Simulation summary

According to SOGGA, CrB-type tantalum monoboride (-0.5% biaxial strain parallel to (001)) has a DOS near E_F (about ±0.2 eV) of 0.202 states/eV per atom, a Fermi-surface average of v_F of 6.774 10⁵ m/s, a strain energy of 1.171 meV per atom and a direction-averaged in-plane stress σ_ip (positive for tension) of -3.302 GPa.